DFT results

formula  space group  system  theory  remark  result
Sr2Co3O3S2  Pbam  on the lattice of Sr2Fe3O3S2  PBEsol  -  mean distance to the nearest neighbour 2.184 Å; mean distance from the Co site to its first shell of neighbours 1.992 Å
AgCu$_{2}$GaTe$_{4}$  I$\bar{4}$2m, tetragonal  +2% biaxial strain in (001), no Poisson relaxation  r²SCAN  -  mean distance to the nearest neighbour 2.621 Å; shortest distance from Te to its first shell of neighbours 2.589 Å; longest distance from Te to its first shell of neighbours 2.770 Å
TiCuPd  P6/mmm, hexagonal  with the lattice vectors of TiCuAu  r²SCAN  -  mean distance to the nearest neighbour 2.552 Å; mean distance from the Pd site to its 11 nearest neighbours 2.789 Å
Hf$_{3}$Co$_{6}$B$_{3}$Si$_{2}$Ge  Fmm2, orthorhombic  -2.25% biaxial strain in (001), no Poisson relaxation  r²SCAN  -  mean distance to the nearest neighbour 2.175 Å; shortest distance from Hf to its first shell of neighbours 2.637 Å; longest distance from Hf to its first shell of neighbours 3.047 Å
KTl2TaSe4  I-42m  on the lattice of RbTl2TaSe4  PBEsol  -  mean distance to the nearest neighbour 2.717 Å; mean distance from the K site to its 14 nearest neighbours 3.751 Å
Mn$_{2}$Fe$_{5}$In  I4/mmm, tetragonal  with the lattice vectors of Mn$_{2}$Fe$_{5}$Al  PBEsol  -  mean distance to the nearest neighbour 2.371 Å; mean distance from the In site to its 14 nearest neighbours 2.627 Å
BaLaNiSbO$_{6}$  Cm, monoclinic  with the lattice vectors of BaLaNiBiO$_{6}$  PBEsol  -  mean distance to the nearest neighbour 2.133 Å; mean distance from the Sb site to its 6 nearest neighbours 2.028 Å
W$_{5}$Mo$_{4}$  I4/mmm, tetragonal  +4.5% strain along [110], no Poisson relaxation  r²SCAN  -  mean distance to the nearest neighbour 2.740 Å; shortest distance from W to its first shell of neighbours 2.740 Å; longest distance from W to its first shell of neighbours 2.825 Å
Ni6CuGe  P-6m2  +3% uniaxial strain along [1-100], other dimensions held  PBEsol  -  mean distance to the nearest neighbour 2.471 Å; shortest distance from Ge to its first shell of neighbours 2.484 Å; longest distance from Ge to its first shell of neighbours 2.545 Å
Al$_{2}$Te$_{3}$  I4$_{1}$md, tetragonal  +3.6% strain along [110], no Poisson relaxation  HSE06  -  mean distance to the nearest neighbour 2.612 Å; shortest distance from Al to its first shell of neighbours 2.590 Å; longest distance from Al to its first shell of neighbours 2.696 Å
Pb$_{2}$LaBiO$_{6}$  C2/m, monoclinic  with the lattice vectors of Ba$_{2}$LaBiO$_{6}$  r²SCAN  -  mean distance to the nearest neighbour 2.249 Å; mean distance from the Pb site to its 5 nearest neighbours 2.624 Å
PuB$_{2}$C  R$\bar{3}$m, rhombohedral  +4.5% biaxial strain in (10$\bar{1}$0), no Poisson relaxation  PBEsol  -  mean distance to the nearest neighbour 1.762 Å; shortest distance from B to its first shell of neighbours 1.496 Å; longest distance from B to its first shell of neighbours 1.524 Å
Ta$_{2}$PdS$_{6}$  C2/m, monoclinic  +1.5% biaxial strain in (001), no Poisson relaxation  r²SCAN+D3(BJ)  -  mean distance to the nearest neighbour 2.405 Å; shortest distance from Ta to its first shell of neighbours 2.490 Å; longest distance from Ta to its first shell of neighbours 2.600 Å
HgInAsSe  R3m, rhombohedral  +3.38% shear, axes [1$\bar{1}$00] and [11$\bar{2}$0]  PBEsol  -  mean distance to the nearest neighbour 2.601 Å; shortest distance from Se to its first shell of neighbours 2.632 Å; longest distance from Se to its first shell of neighbours 2.711 Å
ZnCd$_{4}$Se$_{2}$Te$_{3}$  Cm, monoclinic  with the lattice vectors of ZnHg$_{4}$Se$_{2}$Te$_{3}$  r²SCAN  -  mean distance to the nearest neighbour 2.669 Å; mean distance from the Cd site to its 4 nearest neighbours 2.783 Å
BaAu2Ge  P63/mmc  on the lattice of BaNi2Ge  r²SCAN  -  mean distance to the nearest neighbour 2.663 Å; mean distance from the Au site to its 6 nearest neighbours 2.707 Å
SnSeTe  -  atomically thin sheet  r²SCAN+rVV10  -  mean distance to the nearest neighbour 2.812 Å; height between the outermost atoms 10.07 Å; lattice constant a 3.963 Å; mean distance from the Sn site to its 6 nearest neighbours 2.837 Å
BaSrTi$_{2}$O$_{6}$  P4mm, tetragonal  +1.6% biaxial strain in (001), no Poisson relaxation  PBEsol  -  mean distance to the nearest neighbour 2.097 Å; shortest distance from Ti to its first shell of neighbours 1.841 Å; longest distance from Ti to its first shell of neighbours 2.153 Å
LaNiRuGe2  P4/nmm  on the lattice of LaNiRuSn2  r²SCAN  -  mean distance to the nearest neighbour 2.702 Å; mean distance from the Ge site to its first shell of neighbours 2.568 Å
Zr$_{3}$In  P6$_{3}$/mmc, hexagonal  with the lattice vectors of Ti$_{3}$In  r²SCAN  -  mean distance to the nearest neighbour 2.911 Å; mean distance from the Zr site to its 12 nearest neighbours 2.944 Å
Ba2GaNbO6  P4/mmm  -2.4% uniaxial strain along [100], other dimensions held  HSE06  -  mean distance to the nearest neighbour 2.113 Å; shortest distance from Ba to its first shell of neighbours 2.699 Å; longest distance from Ba to its first shell of neighbours 3.001 Å
AuNi$_{2}$IO$_{6}$  R3, rhombohedral  with the lattice vectors of AgNi$_{2}$IO$_{6}$  PBEsol  -  mean distance to the nearest neighbour 1.974 Å; mean distance from the Au site to its 6 nearest neighbours 2.364 Å
YHCl$_{2}$  P6$_{3}$/mmc, hexagonal  +1% strain along [1$\bar{1}$00], no Poisson relaxation  r²SCAN+D3(BJ)  -  mean distance to the nearest neighbour 2.467 Å; shortest distance from Y to its first shell of neighbours 2.159 Å; longest distance from Y to its first shell of neighbours 2.172 Å
MgZn3O4  Pmc21  +3% shear strain between [010] and [001]  r²SCAN  -  mean distance to the nearest neighbour 1.968 Å; shortest distance from O to its first shell of neighbours 1.956 Å; longest distance from O to its first shell of neighbours 1.989 Å
Mo$_{3}$CoNi$_{2}$Si$_{3}$  P3m1, trigonal  with the lattice vectors of Nb$_{3}$CoNi$_{2}$Si$_{3}$  r²SCAN  -  mean distance to the nearest neighbour 2.395 Å; mean distance from the Mo site to its first shell of neighbours 2.653 Å
TaNb$_{3}$Mo$_{3}$Al  R3, rhombohedral  +1.5% biaxial strain in (11$\bar{2}$0), no Poisson relaxation  r²SCAN  -  mean distance to the nearest neighbour 2.645 Å; shortest distance from Mo to its first shell of neighbours 2.565 Å; longest distance from Mo to its first shell of neighbours 3.210 Å
NbCu$_{7}$  Fm$\bar{3}$m, cubic  under biaxial strain of +1.6% in the (001) plane  PBEsol  -  mean distance to the nearest neighbour 2.595 Å; shortest distance from Cu to its first shell of neighbours 2.595 Å; longest distance from Cu to its first shell of neighbours 2.641 Å
Cr$_{5}$Ru$_{3}$  Cmmm, orthorhombic  with the lattice vectors of Cr$_{5}$Fe$_{3}$  PBEsol  -  mean distance to the nearest neighbour 2.375 Å; mean distance from the Ru site to its 14 nearest neighbours 2.584 Å
Sn$_{2}$BiSbS$_{5}$  Cmc2$_{1}$, orthorhombic  with the lattice vectors of Sn$_{2}$BiSbSe$_{5}$  r²SCAN  -  mean distance to the nearest neighbour 2.642 Å; mean distance from the S site to its first shell of neighbours 3.063 Å
YTiF$_{6}$  Fm$\bar{3}$m, cubic  +1% biaxial strain in (110), no Poisson relaxation  r²SCAN  doubtful: the run may have ended in a false, metastable or unconverged electronic or spin state  mean distance to the nearest neighbour 2.006 Å; shortest distance from F to its first shell of neighbours 1.972 Å; longest distance from F to its first shell of neighbours 2.191 Å
Pd$_{3}$Ir  P6$_{3}$/mmc, hexagonal  with the lattice vectors of Pd$_{3}$Co  r²SCAN  -  mean distance to the nearest neighbour 2.695 Å; mean distance from the Ir site to its 12 nearest neighbours 2.715 Å
Lu$_{2}$Cu$_{2}$S$_{5}$  P4$_{2}$/m, tetragonal  with the lattice vectors of La$_{2}$Cu$_{2}$S$_{5}$  PBEsol  -  mean distance to the nearest neighbour 2.461 Å; mean distance from the Lu site to its 8 nearest neighbours 2.939 Å